DFT results

β-Si$_3$N$_4$(0001) slab with 6.0 NH$_2$ and 6.0 NH surface sites per nm², reaction N-Si(SiCl3)(NH2)2* + NH3 → N-Si(NH2)3* + SiHCl3 (co-reactant's ligand exchange; following N-H* + Si2Cl6 → N-Si(SiCl3)Cl2* + HCl and then N-Si(SiCl3)Cl2* + NH3 → N-Si(SiCl3)Cl(NH2)* + HCl and then N-Si(SiCl3)Cl(NH2)* + NH3 → N-Si(SiCl3)(NH2)2* + HCl; the grafted Si is bonded to one NH of the surface; SiCl3 = trichlorosilyl), in-plane supercell area of 1.50 nm² by RPBE//r²SCAN+rVV10 (remark: r2SCAN+rVV10 missed its lab check on barriers) => activation energy from the adsorbed state 0.87 eV, ΔE$_{TS}$ (vs. separated reactants) 0.81 eV, E(TS) − E(adsorbed products) 0.92 eV, overall kinetic barrier (largest E$_{later}$ − E$_{earlier}$ over all pairs of states, counting desorption) 0.87 eV
pristine amorphous Al$_2$O$_3$ surface, ligand transfer O* + Hacnac → O-H* + acnac* (acnac = 4-iminopent-2-en-2-olate), which hands acnac to a top Al atom (originally bonded to 3 O), surface area of 1.11 nm² per cell by ωB97M-V//r²SCAN+rVV10 (remark: not checked against measurements; one patch of a glass that a learned potential made) => activation energy from the adsorbed state 0.32 eV, ΔE$_{TS}$ (relative to the separated reactants) -1.86 eV, barrier height for the reverse reaction 0.64 eV, overall barrier (largest rise from any state to a later one) 0.32 eV
InP(110) clean surface, reaction NH3 → NH2* + H* (dissociative adsorption), A = 1.47 nm² per surface cell by r²SCAN+rVV10 (remark: this method missed its lab check on barriers) => activation energy from the adsorbed state 2.01 eV, energy of the transition state above the separated reactants 0.74 eV, reverse activation barrier E$_a$(rev) 0.24 eV
hydrogenated amorphous silicon (a-Si:H) containing 10% hydrogen (H$_{12}$Si$_{108}$ supercell), reaction Si-Si + HCl → Si-Cl + H-Si of one molecule with one Si-Si bond, one bond chosen as typical (2.29 Å), attacked Si coordinated by 1 H and 3 Si, leaving Si by 4 Si, angles to the bond 103°, 113°, 123° by r²SCAN on r²SCAN+rVV10 geometries (remark: barely checked against measurements; a learned potential made the glass; probably about 0.2 eV too low, to judge by coupled cluster on molecules; the attacked bond doesn't fully break) => reaction barrier measured from the molecule's most stable state beside the bond 0.19 eV
clean AlSb(110), reaction H2S(g) → SH* + H* (dissociative adsorption; SH goes to the Al atom and H to the Sb atom) at two bonded surface atoms (bare Al and bare Sb), 1.61 nm² cell by RPBE//r²SCAN+rVV10 (remark: r2SCAN+rVV10 missed its lab check on barriers) => activation energy from the adsorbed state 0.76 eV, energy of the transition state above the separated reactants 0.32 eV, reverse activation barrier E$_a$(rev) 0.62 eV
LiF(100), ligand transfer F* + Sn(CH3)4 → CH3* + SnF(CH3)3, which hands CH3 to a top Li atom (originally bonded to 5 F), 1.18 nm² cell by r²SCAN+rVV10 (remark: this method missed its lab check on barriers; a lower path may exist) => activation energy from the adsorbed state 2.70 eV, ΔE$_{TS}$ (relative to the separated reactants) 2.32 eV, reverse reaction barrier with the products still adsorbed 0.36 eV, overall barrier height with desorption, max(E$_j$ − E$_i$) for state j after state i 2.84 eV
Ge(111), with one H on each top Ge atom, etch step (*Ge)3Ge(OCH3) + HF(g) → (*Ge)2GeF(OCH3) + *GeH (HF breaking the Ge-Ge back bond), 1.25 nm² cell by ωB97M-V//r²SCAN+rVV10 (remark: r2SCAN+rVV10 missed its lab check on barriers) => activation energy from the adsorbed state 2.37 eV, ΔE$_{TS}$ (relative to the separated reactants) 1.83 eV, barrier height for the reverse reaction 1.50 eV
α-cristobalite SiO2(101) with 4.9 single silanols per nm², reaction O-Ti(C5Me5)(OMe)2* + H2O → O-Ti(C5Me5)(OH)(OMe)* + MeOH (co-reactant's ligand exchange; following O-H* + Ti(C5Me5)(OMe)3 → O-Ti(C5Me5)(OMe)2* + MeOH; the grafted Ti is bonded to one O of the surface), 1.63 nm² cell by HSE06-D3(BJ)//r²SCAN+rVV10 (remark: r2SCAN+rVV10 missed its lab check on barriers) => activation energy from the adsorbed state 0.87 eV, ΔE$_{TS}$ (vs. separated reactants) 0.15 eV, E(TS) − E(adsorbed products) 0.06 eV, overall kinetic barrier (largest E$_{later}$ − E$_{earlier}$ over all pairs of states, counting desorption) 0.87 eV
Si(100)-(2×1), with one H on each dimer atom, reaction Si-H* + InEt3 → Si-InEt2* + C2H6 (ligand exchange on a hydrogen-ended surface), 1.18 nm² cell by r²SCAN+rVV10 (remark: not checked against measurements) => activation energy from the adsorbed state 0.87 eV, ΔE$_{TS}$ (vs. separated reactants) 0.17 eV, E(TS) − E(adsorbed products) 1.87 eV, overall kinetic barrier (largest E$_{later}$ − E$_{earlier}$ over all pairs of states, counting desorption) 0.87 eV
hydroxylated bixbyite Y2O3(111), with 3.1 bridging OH per nm², reaction O-Y(MeCp)2* + H2O → O-Y(MeCp)(OH)* + MeCpH (co-reactant's ligand exchange; following O-H* + Y(MeCp)3 → O-Y(MeCp)2* + MeCpH; the grafted Y is bonded to one O and one OH of the surface), 1.94 nm² cell by ωB97M-V//r²SCAN+rVV10 (remark: r2SCAN+rVV10 missed its lab check on barriers; the barrier may be largely the molecule's release from another site) => activation energy from the adsorbed state 1.24 eV, energy of the transition state above the separated reactants 0.22 eV, reverse activation barrier measured from the adsorbed final state 0.43 eV
amorphous Hf$_2$Si$_2$O$_5$N$_2$ network, reaction Hf-O + NH3 → Hf-NH2 + H-O of one molecule with one Hf-O bond, a single 1.96 Å bond, picked for its low product energy, between the attacked Hf (bound to 6 O) and the leaving O (bound to 2 Hf, bond angle 147°) by r²SCAN on r²SCAN+rVV10 geometries (remark: barely checked against measurements; a learned potential made the glass; other bonds change too; probably about 0.2 eV too low, to judge by coupled cluster on molecules; the search is unsure in glasses with a metal; includes the molecule's move from another atom, where it may react more easily; the attacked bond doesn't fully break) => reaction barrier measured from the molecule's most stable state beside the bond 1.33 eV
bare W(110) surface, reaction TiCl2* → TiCl* + Cl* (further dissociation; following TiCl4 → TiCl3* + Cl* and then TiCl3* → TiCl2* + Cl*; the grafted Ti is bonded to four W of the surface), A = 1.13 nm² per surface cell by RPBE//r²SCAN+rVV10 (remark: not checked against measurements) => E$_{act}$ 0.77 eV, reverse activation barrier E$_a$(rev) -0.01 eV
fluorinated wurtzite ZnO(10-10), with 11.9 F per nm², ligand transfer F* + CH3COCl → Cl* + CH3COF, which hands Cl to a top Zn atom (originally bonded to 4 F and 1 O), 1.34 nm² cell by ωB97M-V//r²SCAN+rVV10 (remark: r2SCAN+rVV10 missed its lab check on barriers; a higher saddle may lie on the way; other bonds change too; the barrier may be largely the molecule's release from another site; the surface is metastable, as it has a lower form) => activation energy from the adsorbed state 0.29 eV
bare Rh(111) surface, reaction SiCl4 → SiCl3* + Cl* (dissociative adsorption), A = 0.99 nm² per surface cell by rev-vdW-DF2//r²SCAN+rVV10 (remark: r2SCAN+rVV10 missed its lab check on barriers; its electronic state is in doubt; r2SCAN+rVV10's magnetism here may be an artefact) => activation energy from the adsorbed state 0.30 eV, energy of the transition state above the separated reactants -0.21 eV, reverse activation barrier E$_a$(rev) 2.02 eV, overall energy barrier (largest rise from any state to a later one) 0.30 eV
H/GaN(0001), with the reaction site excluded from the H coverage, reaction H2O(g) + CH3* → OH* + CH4(g) (exchange with a surface group; the molecule's H atom bonds to the surface group's C atom, and the rest of the molecule stays on the surface) at a surface Ga atom, 3/4 ML H, with an H-terminated Ga neighbour, 1.05 nm² supercell by rev-vdW-DF2//r²SCAN+rVV10 (remark: not checked against measurements) => activation energy from the adsorbed state 0.81 eV, energy of the transition state above the separated reactants -0.37 eV, reverse activation barrier measured from the adsorbed final state 0.46 eV
bare anatase TiO$_2$(001) surface, etch step CH3F(g) → CH3 (on 1 O) + F (on 1 Ti), with the surface's Ti-O parted (CH3F breaking its C-F bond), surface area of 1.28 nm² per cell by r²SCAN+rVV10 (remark: not checked against measurements; a higher saddle may lie on the way; the saddle covers only a later part of the step; the surface is metastable, as it has a lower form) => activation energy from the adsorbed state 1.24 eV, ΔE$_{TS}$ (relative to the separated reactants) 0.53 eV
3C-SiC(001) 2×1 covered by H, reaction SiH3(g) + H* → SiH4(g) (abstraction by a radical) at a surface Si atom, A = 1.52 nm² per surface cell by RPBE//r²SCAN+rVV10 (remark: r2SCAN+rVV10 missed its lab check on barriers; a barrierless path may exist) => activation energy from the adsorbed state 0.07 eV, energy of the transition state above the separated reactants 0.18 eV, reverse activation barrier measured from the adsorbed final state 0.47 eV, overall kinetic barrier for reaction and desorption (largest cumulative climb between any state and a later one) 0.18 eV
hydroxylated m-HfO$_2$($\bar{1}$11) (2.3 terminal OH, 2.3 bridging OH and 2.3 H$_2$O nm⁻²), reaction O-H* + SiCl4 → O-SiCl3* + HCl (first ligand exchange), in-plane supercell area of 1.31 nm² by r²SCAN+rVV10 (remark: this method missed its lab check on barriers; a higher saddle may lie on the way; other bonds change too; the saddle covers only part of the step) => activation energy from the adsorbed state 0.79 eV, ΔE$_{TS}$ (vs. separated reactants) -0.22 eV, overall kinetic barrier (largest E$_{later}$ − E$_{earlier}$ over all pairs of states, counting desorption) 1.59 eV
NH$_2$/H-terminated AlN(10$\bar{1}$0) (one NH$_2$ per surface Al, one H per surface N), reaction N-H* + AlH3(NMe3) → N-AlH2(NMe3)* + H2 (first ligand exchange), in-plane supercell area of 0.93 nm² by r²SCAN+rVV10 (remark: this method missed its lab check on barriers; a higher saddle may lie on the way; a lower path may exist) => activation energy from the adsorbed state 1.03 eV, ΔE$_{TS}$ (vs. separated reactants) 0.05 eV
pristine GaAs(110), etch step (*As)2(*AsCl)GaCl → the surface without it + GaCl(g) (GaCl leaving; once the site has reacted with 1 Cl2), simulation cell of 1.35 nm² by rev-vdW-DF2//r²SCAN+rVV10 (remark: not checked against measurements; a spin crossing wasn't calculated; a structure isn't fully relaxed; it's only for a move to another site; the saddle may be that of another motion) => forward barrier height ΔE‡ 2.11 eV, E(TS) − E(adsorbed products) 0.98 eV
amorphous La$_2$Si$_2$O$_7$ network, reaction Si-O + H2 → Si-H + H-O of one molecule with one Si-O bond, single site chosen for a low-energy product: bond length 1.64 Å, Si under attack bound to 4 O, departing O bound to 1 Si and 2 La with angles of 96° and 108° to that bond by rev-vdW-DF2 on r²SCAN+rVV10 geometries (remark: barely checked against measurements; a learned potential made the glass; other bonds change too; probably about 0.2 eV too low, to judge by coupled cluster on molecules; the search is unsure in glasses with a metal; the highest of 3 saddles; includes the molecule's move from another atom, where it may react more easily; a higher saddle may lie on the way) => reaction barrier measured from the molecule's most stable state beside the bond 1.17 eV
amorphous MgSiO$_3$ network, reaction Si-O + H2 → Si-H + H-O of one molecule with one Si-O bond, for the bond that gave the lowest TS in the search by PBE0-D3(BJ) on r²SCAN+rVV10 geometries (remark: barely checked against measurements; a learned potential made the glass; probably about 0.2 eV too low, to judge by coupled cluster on molecules; the search is unsure in glasses with a metal) => reaction barrier measured from the molecule's most stable state beside the bond 1.44 eV
bare Cu2O(111), etch step COF2(g) → COF (on 1 Cu and 1 O) + F (on 2 Cu), with the surface's Cu-Cu formed, and Cu-Cu, Cu-Cu, Cu-O and Cu-O parted (COF2 breaking its C-F bond), 1.24 nm² cell by HSE06-D3(BJ)//r²SCAN+rVV10 (remark: not checked against measurements; the path starts from an adduct; the reference surface relaxed to a lower form; the saddle covers only a later part of the step; the surface is metastable, as it has a lower form) => activation energy from the adsorbed state 0.18 eV, ΔE$_{TS}$ (relative to the separated reactants) -0.75 eV, overall barrier (largest rise from any state to a later one) 0.18 eV
otherwise H-passivated Si(001)-2×1 surface, reaction I* + H* → HI(g) (recombinative desorption) at the two atoms of one dimer (Si-I and Ge-H), A = 2.36 nm² per surface cell by r²SCAN+rVV10 (remark: this method missed its lab check on barriers; a lower path may exist; no saddle was found) => E$_{act}$ 2.81 eV
hydroxylated monoclinic ZrO2(-111), with 2.3 terminal OH, 2.3 bridging OH and 2.3 H2O per nm², reaction O-H* + ZnEt2 → O-ZnEt* + C2H6 (first ligand exchange), 1.33 nm² cell by r²SCAN+rVV10 (remark: this method missed its lab check on barriers; other bonds change too) => activation energy from the adsorbed state 0.53 eV, energy of the transition state above the separated reactants -0.56 eV, reverse activation barrier measured from the adsorbed final state 1.18 eV, overall kinetic barrier for reaction and desorption (largest cumulative climb between any state and a later one) 0.53 eV
unpassivated clean InN(11$\bar{2}$0) surface, reaction Mg(C5H5)2(g) → MgC5H5* + C5H5* (dissociative adsorption; MgC5H5 goes to the N atom and C5H5 to the In atom) at two top atoms that face each other across a trough (bare In and bare N), A = 1.40 nm² per surface cell by HSE06-D3(BJ)//r²SCAN+rVV10 (remark: r2SCAN+rVV10 missed its lab check on barriers; a higher saddle may lie on the way; a lower path may exist; the saddle may be that of another motion) => activation energy from the adsorbed state 1.43 eV, energy of the transition state above the separated reactants -0.90 eV, backward barrier from an intermediate 0.61 eV
amorphous Si2N2O with 1.7 NH2, 3.4 OH and 3.4 NH per nm², etch step (*N)(*O)2Si(NH2) + HCl(g) → (*N)(*O)2SiCl + NH3(g) (HCl replacing NH2), at the Si that starts bonded to O at 1.63, O at 1.64, N at 1.71 and N at 1.72 Å, whose 1.71 Å bond breaks, 1.18 nm² cell by r²SCAN+rVV10 (remark: this method missed its lab check on barriers; a higher saddle may lie on the way; a proton is already shared or passed in the adsorbed state; its edge-sharing tetrahedra may be unusually reactive; one patch of a glass that a learned potential made; one site of one small amorphous model; the saddle covers only a later part of the step; the surface is metastable, as it has a lower form) => activation energy from the adsorbed state 0.68 eV
clean GaAs(110), reaction PH3(g) → PH2* + H* (dissociative adsorption; PH2 goes to the Ga atom and H to the P atom) at two bonded surface atoms (bare Ga and bare P), 1.35 nm² cell by RPBE//r²SCAN+rVV10 (remark: r2SCAN+rVV10 missed its lab check on barriers) => activation energy from the adsorbed state 1.15 eV, energy of the transition state above the separated reactants 0.94 eV, reverse activation barrier E$_a$(rev) 1.25 eV
MgF$_2$ surface with (110) orientation, ligand transfer F* + SiCl(CH3)3 → Cl* + SiF(CH3)3, which hands Cl to a top Mg atom (originally bonded to 5 F), surface area of 1.58 nm² per cell by RPBE//r²SCAN+rVV10 (remark: r2SCAN+rVV10 missed its lab check on barriers) => activation energy from the adsorbed state 1.00 eV, ΔE$_{TS}$ (relative to the separated reactants) 1.01 eV, reverse reaction barrier with the products still adsorbed 0.43 eV
SnF$_4$ surface with (001) orientation, ligand transfer F* + BCl3 → Cl* + BFCl2, which hands Cl to a top Sn atom (originally bonded to 6 F; already with 1 Cl in place of as many F), surface area of 1.65 nm² per cell by HSE06-D3(BJ)//r²SCAN+rVV10 (remark: r2SCAN+rVV10 missed its lab check on barriers) => activation energy from the adsorbed state 0.92 eV, ΔE$_{TS}$ (relative to the separated reactants) 0.63 eV, reverse reaction barrier with the products still adsorbed 0.12 eV
clean InAs(001)-(2×4)β2, reaction Al(CH3)3(g) → Al(CH3)2* + CH3* (dissociative adsorption) at the two atoms of one dimer (bare As and bare As), top-layer dimer, 2.96 nm² cell by r²SCAN+rVV10 (remark: this method missed its lab check on barriers) => activation energy from the adsorbed state 1.43 eV, energy of the transition state above the separated reactants 0.41 eV, reverse activation barrier E$_a$(rev) 0.53 eV, overall energy barrier (largest rise from any state to a later one) 1.43 eV
clean GaP(110) surface, etch step *GaF + HF(g) → *GaF-F + H (on 1 P) (HF splitting its H-F bond; once the site has reacted with 1 HF), surface area of 1.25 nm² per cell by RPBE//r²SCAN+rVV10 (remark: not checked against measurements) => activation energy from the adsorbed state 1.35 eV, ΔE$_{TS}$ (relative to the separated reactants) 0.83 eV